Calculated properties

## Fe8In2Si (C2/m), (51-1) surface
r2SCAN results
E_surf: 1.6 J/m²

## monoclinic tin(IV) selenite (#14)
r2SCAN results
modulus of rigidity (G): 17 GPa
Young's modulus E: 44 GPa

## rhombohedral Ni3SeO6 (#146), (2-1-13) surface plane
r2SCAN+U results
E_surf: 1.1 J/m²

## orthorhombic HfPtGe (#62)
r2SCAN results
cell volume per atom: 17 Å³/atom

## orthorhombic CaPd (#63)
r2SCAN results
formation energy per atom: -0.7 eV atom⁻¹

## cubic ordered Ga0.25Al0.75P (#215)
r2SCAN results
a-axis lattice thermal conductivity at room temperature (r2SCAN, phonon BTE): 48.99 W/m·K
phonon thermal conductivity along b at room temperature from r²SCAN Boltzmann transport calculations: 48.99 W/m·K
lattice contribution to the c-axis thermal conductivity at room temperature from Boltzmann transport theory at the r2SCAN level: 48.99 W/m·K
thermal-conductivity-weighted median phonon mean free path at room temperature from r2SCAN BTE calculations: 226.9 nm
r2SCAN-BTE orientationally averaged lattice thermal conductivity at room temperature in the isotopically pure limit: 50.29 W/m·K
fractional four-phonon contribution to the inverse lifetime of heat-carrying phonons at room temperature from Boltzmann transport theory at the r2SCAN level: 6.0 %

## rhombohedral CaNi3(CO3)4 (#155), (10-11) surface plane
r2SCAN+U results
E_surf: 0.6 J/m²

## rhombohedral potassium chromite (#166)
r2SCAN+U results
modulus of rigidity (G): 81 GPa
Young's modulus E: 201 GPa

## AlVO3 (R-3)
Boltzmann equation in the hybrid HSE06 results
HSE06 BTE fraction of phonon thermal conductivity arising from intermode tunneling at room temperature: 2.20 %
mean relative phonon linewidth at room temperature (HSE06): 1.0 %

## orthorhombic KAgZrTe3 (#63)
HSE06 results
calculated Eg (direct): 0.21 eV

## orthorhombic Ba4Cu3Mn2O4S4 (#72)
r2SCAN results
cell volume per atom: 18 Å³/atom

## trigonal Mg2In2Se5 (#164), compare: mixture
PBEsol against the same mixture relaxed again results
ΔE vs. competing-phase mixture (PBEsol): -2 meV/atom